[LAK on r²SCAN geometries] In-Ga-Zn oxide (amorphous, 4:1:1 metal atomic ratio), O atom (bonded to 4 In at 2.15 to 2.55 Å), defect-free, melt-quenched sample 3 (remark: such values missed their lab check; a learned potential made the glass; the sign means little, as η is near 1): ¹⁷O NMR quadrupolar coupling parameter C_Q = -1.59 MHz
[HSE06 on r²SCAN geometries] glassy InGaZnO4, O atom (bonded to 1 In, 1 Ga and 2 Zn; 3.08 Å from the defect) at interstitial H (charge -1; as a hydroxyl; nearest metals Ga at 2.4 Å, Zn at 2.6 Å, In at 2.8 Å, Ga at 3.1 Å and Zn at 3.3 Å) (remark: such values missed their lab check; a learned potential made the glass; metals trap two of the electrons, and in HSE06 such forms are almost never as stable as charge +1; includes a lasting rearrangement of the glass): ¹⁷O NMR quadrupolar coupling parameter C_Q = -4.02 MHz
[LAK on r²SCAN geometries] amorphous In-Ga-Zn oxide (In:Ga:Zn = 2:1:1), O atom (bonded to 2 In and 1 Ga at 1.89 to 2.11 Å), defect-free, quenched sample 6 (remark: such values missed their lab check; a learned potential made the glass): ¹⁷O NMR quadrupolar coupling parameter C_Q = 3.53 MHz
[r²SCAN with semicore states] glassy In2O3, O atom (bonded to 3 In at 2.04 to 2.21 Å), defect-free, melt-quenched sample 4 (remark: such values missed their lab check; a learned potential made the glass): ¹⁷O NMR quadrupolar coupling parameter C_Q = -4.30 MHz
[r²SCAN] In-Ga-Zn oxide (amorphous, 1:3:6 metal atomic ratio), O atom (bonded to 1 Ga and 2 Zn; 1.81 Å from the defect) at an O vacancy holding two H (charge +2; as one H on metal and a hydroxyl; the missing O was bonded to 1 In, 1 Ga and 2 Zn; nearest metals Ga at 1.9 Å, Zn at 2.0 Å, Zn at 2.2 Å, In at 3.1 Å and Ga at 3.5 Å) (remark: such values missed their lab check; a learned potential made the glass): ¹⁷O NMR quadrupolar coupling parameter C_Q = -4.39 MHz, electric-field-gradient (EFG) asymmetry η = 0.38
[r²SCAN] amorphous In-Ga-Zn oxide (In:Ga:Zn = 3:1:2), O atom (bonded to 1 In, 1 Ga and 2 Zn; 3.38 Å from the defect) at an O vacancy (charge 0; the missing O was bonded to 1 In, 1 Ga and 2 Zn; nearest metals Ga at 1.7 Å, Zn at 1.8 Å, Zn at 1.9 Å, In at 2.6 Å and Ga at 3.3 Å) (remark: such values missed their lab check; a learned potential made the glass): ¹⁷O NMR quadrupolar coupling parameter C_Q = -2.70 MHz, electric-field-gradient (EFG) asymmetry η = 0.39
[LAK on r²SCAN geometries] In-Ga-Zn oxide (amorphous, 1:1:4 metal atomic ratio), O atom (bonded to 2 In and 2 Zn; 3.18 Å from the defect) at an O vacancy holding one H (charge -1; as H on metal; the missing O was bonded to 1 In, 1 Ga and 2 Zn; nearest metals Zn at 1.6 Å, In at 1.6 Å, Zn at 2.1 Å, Zn at 2.4 Å and Ga at 2.9 Å) (remark: such values missed their lab check; a learned potential made the glass; it may ionize in a larger cell; metals trap two of the electrons, and in HSE06 such forms are almost never as stable as charge +1): ¹⁷O NMR quadrupolar coupling parameter C_Q = 4.45 MHz
[LAK on r²SCAN geometries] amorphous In-Ga-O with In:Ga = 2:1, O atom (bonded to 1 In and 3 Ga; 3.50 Å from the defect) at interstitial H (charge -1; as a hydroxyl; nearest metals Ga at 2.4 Å, In at 2.6 Å, In at 2.6 Å, Ga at 2.8 Å and In at 2.9 Å) (remark: such values missed their lab check; a learned potential made the glass; metals trap two of the electrons, and in HSE06 such forms are almost never as stable as charge +1; the sign means little, as η is near 1): ¹⁷O NMR quadrupolar coupling parameter C_Q = -1.84 MHz